When hexagonal CdLi5 [P-62m] is calculated with PBEsol, the electronic density of states near the Fermi level (within about 0.2 eV) is 0.418 states/eV per atom.